formula  symmetry  case  theory  remark  result
single Ir atom on freestanding monolayer 1H-WS2 with a V_W defect  -  -  HSE06+rVV10 on r2SCAN+rVV10 geometries  not checked against measurements; a lower path may be missing; leaving the opening costs more  barrier to pass through the sheet from where it lands 0.33 eV
wurtzite-type Al0.75Sc0.25N containing Si at 6.25% of cation sites and charge-balancing cation vacancies at 2.08% of cation sites  -  (0001) film, biaxial strain ε = +3%, one quasi-random cation arrangement in an Al32Sc12Si3N48 cell  r2SCAN+rVV10  -  volume per cation site 22.87 Å³; c/a ratio 1.458; mean internal parameter u 0.4079; mean in-plane stress (positive if tensile) 9.1 GPa
Al(CH3)3F* on Rh(111)  -  -  optB88-vdW//rev-vdW-DF2  the same calculation in rev-vdW-DF2 missed its lab check; a bond is so stretched that an adsorbate may be little more than its pieces; a pose with a barely broken bond is lower; some starts fell apart, so it may be short-lived  formation energy (against Al(s), CH4(g), HF(g) and H2(g)) -0.59 eV
reaction Ti(NH2)CpCl3* → Ti(HCl)Cp(NH)Cl2* on N/Ti-terminated TiN(100)  -  -  harmonic transition-state theory on r2SCAN+rVV10//rev-vdW-DF2  the same calculation in rev-vdW-DF2 missed its lab check on barriers; no saddle, and the path may rise further; a reactant or product has no intact minimum  log10 of the forward rate constant in s⁻¹ (200 °C) -13.3; log10 of the forward rate constant in s⁻¹ (300 °C) -8.5; log10 of the forward rate constant in s⁻¹ (400 °C) -5.1
amorphous SiO2 with 4.1 OH per nm²  -  etch step (*O)SiCl3 + HF(g) → *OH + SiCl3F(g) (HF breaking the last Si-O back bond; once the site has reacted with 2 HCl), at the Si that starts bonded to O at 1.61, Cl at 2.01, Cl at 2.03 and Cl at 2.04 Å, whose 1.61 Å bond breaks, 1.45 nm² cell  RPBE//r2SCAN+rVV10  not checked against measurements; one patch of a glass that a learned potential made; one site of one small amorphous model; the surface is metastable, as it has a lower form  adsorption energy before reaction (negative if bound) -0.30 eV; reaction energy (from the separated reactants to the separated products) -0.52 eV; reaction energy (from the separated reactants to the separated products, at the best site found) -0.60 eV; reaction energy (from the separated reactants to the adsorbed products, before desorption) -0.36 eV
gaseous SrMe2⁻  -  doublet, anion of: dimethylstrontium  ωB97X-D3(BJ)  -  Hirshfeld charge on the Sr atom 0.10 e; Hirshfeld charge on each methyl ligand -0.55 e; Hirshfeld spin population on the Sr atom 0.93; Hirshfeld spin population on each methyl ligand 0.04
atomic H adsorbed on bare hexagonal La2O3(0001)  -  at an adsorbate coverage of 0.83 per square nanometre  r2SCAN+rVV10  -  deformation energy of the surface 1.23 eV; interaction energy of the deformed adsorbate and surface -2.04 eV; nonlocal dispersion term of the adsorption energy -0.07 eV; zero-point energy change on adsorption 0.28 eV; highest harmonic wavenumber of the adsorbate 3555 cm-1
gas-phase reaction PdCp(allyl) + HF → PdCpF + propene  -  -  ωB97M(2)//PBE0-D3(BJ)  not checked against measurements; a ground state's spin is unsure  reaction enthalpy at 298 K 156.3 kJ/mol
Ni2In-type Zr2Al  -  r²SCAN geometry  r2SCAN + Boltzmann transport with a constant mean free path  this method missed its lab check  apparent carrier density from the size of the mean Hall coefficient at 295 K 5.44 ×10²² cm⁻³; Hall mobility at 295 K per nm of mean free path 0.906 cm²/(V s)
gas-phase dissociative electron attachment e⁻ + Ta(NtBu)Cl → TaCl + NtBu⁻  -  -  r2SCAN-D4//ωB97X-D3(BJ)  not checked against measurements; includes a large, rough spin-orbit shift; a ground state's spin is unsure  thermochemical threshold energy at 0 K 5.81 eV
Cd-substituted wurtzite ZnO (50% cation-site substitution)  -  unstressed, disorder represented by a single Zn24Cd24O48 quasirandom cell  HSE06 on r2SCAN+rVV10 geometries  this method missed its lab check  calculated band gap (counting any defect levels) 1.60 eV
gaseous RuH(CO)4⁻  -  anion of: tetracarbonylhydridoruthenium  ωB97M-V//ωB97X-D3(BJ)  -  ground-state spin multiplicity 1
a-InGaZnO (In:Ga:Zn = 5:1:3)  -  In atom (with a share of the trapped electrons; neighbours O at 2.12, 2.14, 2.25 and 2.32 Å; nearest metal Zn at 2.62 Å; 3.66 Å from the defect) at interstitial H (charge -1; as a hydroxyl; nearest metals Zn at 2.4 Å, In at 2.6 Å, Zn at 2.6 Å, In at 2.7 Å and Zn at 2.9 Å)  r2SCAN ΔSCF  not checked against measurements; a learned potential made the glass; it may ionize in a larger cell; metals trap two of the electrons, and in HSE06 such forms are almost never as stable as charge +1; includes a lasting rearrangement of the glass; without the cell's charged background, about 0.2 eV higher per unit of positive charge  core-level In 3d binding-energy shift (relative to its element's mean in the defect-free film) -0.85 eV
breaking of the silicon-silicon bond in SiH2(OH)-SiH(SiH3)2 (a molecular model of silicon) by the HF2⁻ ion in water  -  extra explicit waters: 3, etchant: 1 M, mechanism: associative  B3LYP-D4/C-PCM  this method missed its lab check  Gibbs energy rise at 25 °C (between the two points that set ωB97M-V's barrier) 60.0 kJ/mol
beta-Si3N4  -  silicon antisite on the nitrogen site paired with a vacancy on the nitrogen sublattice, 3-fold Si-coordinated N site (mean distance 1.73 Å) and 3-fold Si-coordinated N site (mean distance 1.74 Å), total magnetic moment 1 μB for q = +1 and 0 μB for q = 0, metastable configuration for q = +1  DFT (r2SCAN)  such values missed their lab check  relaxation energy (charge +1, from the geometry of charge 0) 0.73 eV; Huang Rhys factor (charge +1, from the geometry of charge 0) 14; effective phonon energy (charge +1, along the +1/0 configuration coordinate) 42 meV; relaxation energy (charge 0, from the geometry of charge +1) 0.90 eV; Huang Rhys factor (charge 0, from the geometry of charge +1) 16; effective phonon energy (charge 0, along the +1/0 configuration coordinate) 48 meV
amorphous In-Zn oxide (In:Zn = 1:1)  -  O atom (bonded to 3 In and 1 Zn; 3.19 Å from the defect) at an O vacancy (charge +2; the missing O was bonded to 3 In and 1 Zn; nearest metals Zn at 2.1 Å, In at 2.4 Å, In at 2.6 Å, In at 2.7 Å and Zn at 2.8 Å)  DFT (r2SCAN)  not checked against measurements; a learned potential made the glass; without the cell's charged background, about 0.2 eV higher per unit of positive charge; with the core hole its sign may differ  initial-state O 1s binding-energy shift (relative to its element's mean in the defect-free film) 0.17 eV; initial-state O 1s binding-energy shift (relative to the same atom without the defect) 0.05 eV
4H-SiC  P63mc  substitutional titanium impurity at the silicon site, lowest-energy configuration for each charge state  DFT (r2SCAN)  not checked against measurements  lowest principal value of the elastic dipole (positive if it expands the crystal) (charge -1, Fermi level at the valence band top) 8.6 eV; middle principal value of the elastic dipole (positive if it expands the crystal) (charge -1, Fermi level at the valence band top) 9.0 eV; highest principal value of the elastic dipole (positive if it expands the crystal) (charge -1, Fermi level at the valence band top) 12.8 eV
gaseous V(SiH3)Cl3⁺  -  triplet, rearranged, cation of: trichloro(silyl)vanadium  ωB97X-D3(BJ)  -  Hirshfeld charge on the V atom 0.50 e; least positive Hirshfeld charge on one Cl atom -0.01 e; most positive Hirshfeld charge on one Cl atom 0.10 e; Hirshfeld spin population on the V atom 1.99; lowest Hirshfeld spin population on one Cl atom -0.02; highest Hirshfeld spin population on one Cl atom 0.02
NH2 adsorbate on a bare β-Ga2O3(010) slab  -  coverage 0.73 × 10¹⁴ cm⁻², molecular state  r2SCAN+rVV10  the gap nearly closes, so it's sensitive to the cell and method; the surface is metastable, as it has a lower form  shortest bond from adsorbate N to surface Ga 1.98 Å; largest change in N-H bond length on adsorption -0.010 Å
amorphous In-Ga-Zn oxide (In:Ga:Zn = 5:1:6)  -  O atom (bonded to 2 In, 1 Ga and 1 Zn; 2.68 Å from the defect) at an O vacancy holding one H (charge -1; as H on metal; the missing O was bonded to 4 In; nearest metals In at 1.7 Å, In at 2.2 Å, In at 2.3 Å, In at 2.6 Å and In at 3.7 Å)  DFT (r2SCAN)  such values missed their lab check; a learned potential made the glass; it may ionize in a larger cell; metals trap two of the electrons, and in HSE06 such forms are almost never as stable as charge +1  quadrupole coupling C_Q of ¹⁷O 2.30 MHz; field-gradient asymmetry η 0.82
HCl(a) → Cl(a) + H(a) on the Ir(111) surface predosed with oxygen to a coverage of 5.8 atoms/nm²  -  A = 1.03 nm²  r2SCAN+rVV10//rev-vdW-DF2  the same calculation in rev-vdW-DF2 missed its lab check on clean surfaces' barriers; an adsorbed state may be short-lived  activation barrier from the adsorbed reactant 0.21 eV
an isolated pair of neutral Kr and Cd atoms  -  lowest electronic state found, spin-unrestricted  scalar-relativistic r2SCAN  -  net number of unpaired spins (1.3 Å apart) 0.00; net number of unpaired spins (1.4 Å apart) 0.00; net number of unpaired spins (1.5 Å apart) 0.00; net number of unpaired spins (1.6 Å apart) 0.00; net number of unpaired spins (1.8 Å apart) 0.00; net number of unpaired spins (2 Å apart) 0.00
am-In2O3  -  O atom (bonded to 4 In; 3.06 Å from the defect) (the lower in coupling of 2 such) at an O vacancy holding two H (charge 0; as two H on metals; the missing O was bonded to 4 In; nearest metals In at 2.1 Å, In at 2.4 Å, In at 2.7 Å, In at 2.8 Å and In at 3.5 Å)  HSE06 on r2SCAN geometries  such values missed their lab check; a learned potential made the glass; includes a lasting rearrangement of the glass; the sign means little, as η is near 1  quadrupole coupling C_Q of ¹⁷O 1.53 MHz
θ-Al2O3  C2/m  vacancy of Al next to a vacancy of O, charge 0, spin 1/2, on the Al site with 4 O at a mean 1.77 Å and the O site with 3 Al at a mean 1.83 Å, about Cs symmetry, nucleus: Al with 4 O at 1.73 to 1.80 Å, 3.21 Å from the atom with the most spin  r2SCAN on HSE06 geometries  the isotropic part lacks core polarization  isotropic ²⁷Al hyperfine coupling a -0.45 MHz; axial ²⁷Al hyperfine coupling b (A∥ = a + 2b) 0.56 MHz
interstitial H in amorphous In-Ga-Zn oxide (In:Ga:Zn = 10:1:1)  -  mean over O sites bonded to 3 In + 1 Zn  DFT (r2SCAN)  a learned potential made the glass; not checked against measurements  energy relative to the average O site (charge +1) 0.10 eV
cubic Cu  Fm-3m  pure shear stress on the (001) plane in the [110] direction  DFT (r2SCAN)  -  lowest phonon frequency (over a small supercell's wavevectors without the translations, negative if imaginary, at 10.5% shear strain) 2.16 THz; lowest phonon frequency (over a small supercell's wavevectors without the translations, negative if imaginary, at 14% shear strain) 1.54 THz
rutile TiO2 with 4 Ga for Ti and 4 Sb for Ti in 8 formula units  -  lowest arrangement found, stress-free, space group P-421m  r2SCAN+rVV10  not checked against measurements  effective coordination number of Sb 6; largest displacement of Sb from its ideal site 0.05 Å; largest displacement of O from its ideal site 0.02 Å
wurtzite GaN  -  substitutional silicon impurity at the gallium site paired with a vacancy on the gallium sublattice, charge -1, spin 1/2, about C1 symmetry, nucleus: Ga with 4 N at 1.92 to 1.96 Å, 1.92 Å from the atom with the most spin, the lower in isotropic coupling's size of 2 such  DD-PBE0 on HSE06 geometries  the isotropic part lacks core polarization  isotropic ⁶⁹Ga hyperfine coupling a -97.1 MHz; axial ⁶⁹Ga hyperfine coupling b (A∥ = a + 2b) 0.91 MHz
cubic HfN  Fm-3m  substitutional cobalt impurity at the nitrogen site  DFT (r2SCAN)  -  Bader charge of Co -2.10 e; magnetic moment of Co 0.0 μB; relaxation volume 10.4 Å³; shortest Co-Hf distance 2.33 Å
surface decomposition of CH3CHCH* to CH2CHCH* + H* on the Si termination of tetragonal-phase WSi2(112)  -  -  RPBE//rev-vdW-DF2  -  activation barrier from the adsorbed reactant 1.04 eV
Ge(110), with one H on each top Ge atom  -  etch step (*Ge)(*GeH)2GeH + HF(g) + H2O(g) → (*Ge)(*GeH)GeHF + *GeH2 + H2O(g) (HF breaking the Ge-Ge chain bond, with H2O as the proton's relay), 1.36 nm² cell  HSE06-D3(BJ)//r2SCAN+rVV10  r2SCAN+rVV10 missed its lab check on barriers; a lower path may exist  activation barrier (from the adsorbed state) 2.25 eV; transition-state energy (relative to the separated reactants) 1.59 eV; reverse barrier (from the adsorbed products) 1.16 eV
amorphous InGaZnO4 with a low mass density of 5.24 g cm⁻³  -  In atom (bonded to 5 O; 2.89 Å from the defect) at an O vacancy holding two H (charge +2; as one H on metal and a hydroxyl; the missing O was bonded to 2 Ga and 1 Zn; nearest metals Ga at 1.9 Å, Ga at 1.9 Å, Zn at 2.6 Å, In at 3.6 Å and Ga at 3.8 Å)  LAK on r2SCAN geometries  such values missed their lab check, which had only other elements; a learned potential made the glass; the sign means little, as η is near 1  quadrupole coupling C_Q of ¹¹⁵In 282 MHz